Simulation summary

Within HSE06, Al substituting for Si (site 3 of 6) in GeSi3 (P3m1) (1 in 24) (remark: doubtful: it includes the strain energy of another functional's geometry) is found to have a substitution energy E$_{sub}$ of 1.0 eV. Within r²SCAN+D3(BJ), a neutral As-site vacancy (site 2 of 2) in AsSeS (No. 1) (pure-element reservoirs, 36-atom supercell) (remark: doubtful) is found to have a ΔE$_f$ of 1.2 eV. I substituting for Se (site 3 of 3) in La6GeSe5 (C2/m) (1 in 15) was studied in HSE06, where its substitution energy E$_{sub}$ equals 2.1 eV. Within r2SCAN, Ge replacing Sb in ordered TiP$_{0.5}$Sb$_{0.5}$ (No. 194) (sublattice concentration 1/8) is found to have a lattice parameter a of 3.626 Å, a unit-cell parameter c of 12.52 Å, a mean dopant–neighbour distance over the 6 closest atoms of 2.715 Å and a per-atom volume change ΔV/V$_0$ of -1.093 %. A (10$\bar{1}$0)-oriented surface of Hf$_3$Rh$_2$NiGa$_3$ (No. 189) (18.4 Å thick film) was studied in HSE12s, where its computed band gap E$_g$ equals 0.0 eV. Within GAM, a neutral B interstitial in NbRh$_2$Cu (No. 123) (32-atom supercell) is found to have a N(E) within ~0.4 eV of E$_F$ of 0.667 states/eV per atom. Within HSE06, a (110) film of Y2RuCo (about 7 Å thick, with Cu for the outermost Co) is found to have a N(E) within ~0.2 eV of E$_F$ of 0.569 states/eV per atom. Within r2SCAN, a (100)-oriented surface of CaMg$_5$Cu$_2$ (No. 71) (10.2 Å thick film) is found to have a γ$_{surf}$ of 0.9 J/m2.